Calculated properties

DFT-PBEsol predicts that YHfAg4 (Cmmm) has a computed band gap of 0.00 eV.

hybrid DFT (HSE06) gives IrGe2 (Fm-3m) a computed band gap of 0.00 eV.

hybrid DFT (HSE06) gives TiTaNb2Mo4 (R-3m) (on the lattice of TiTaW2Mo4) a computed band gap of 0.00 eV.

hybrid DFT (HSE06) predicts that CaInO2Cl (C2/m) has a computed band gap of 4.35 eV.

DFT-PBEsol predicts that PtS (P42/mmc) (-1.5% biaxial strain in the (100) plane) has a computed band gap of 0.53 eV. As measured, unstrained PtS (tetragonal, B17, P42/mmc) has an optical gap of 0.8 eV (polycrystal).

hybrid DFT (HSE06) predicts that LaIn2BiTeS3 (Pm) has a computed band gap of 0.90 eV.

LC-ωPBE gives rock-salt baria (Fm-3m) (at 1 GPa) a computed band gap of 8.47 eV. Experiment gives BaO (NaCl structure, Fm-3m) at ambient pressure a band gap of 3.98 eV (2 K, direct, at X).

r²SCANh gives Al2PAs (P-4m2) (-2.4% uniaxial strain parallel to [001]) a computed band gap of 2.02 eV.

LDA (VWN) predicts that Ni8N (Fm-3m) has a computed band gap of 0.00 eV.

hybrid DFT (HSE06) gives ZnNbCu4 (F-43m) a computed band gap of 0.00 eV.

hybrid DFT (HSE06) predicts that MgCd2Zn2O5 (R3m) ((10-10) in-plane biaxial strain of +2%) has a computed band gap of 1.71 eV.

HISS+SOC predicts that Zn3Ga2 (P-3m1) has a computed band gap of 0.00 eV.

HSEsol gives YTiNb2Ge2 (P4mm) (cell parameters taken from YScNb2Ge2) a computed band gap of 0.00 eV.

MS2 predicts that MgTiGa2 (P4/mmm) has a computed band gap of 0.00 eV.

r²SCAN+rVV10 predicts that GaSnSe3 (P-31m) ((0001) in-plane biaxial strain of +1.5%) (remark: doubtful: the gap is so narrow that the bands may be crossed or inverted) has a computed band gap of 0.06 eV.

hybrid DFT (HSE06) predicts that CaIn2Zn3 (P4/mmm) has a computed band gap of 0.00 eV.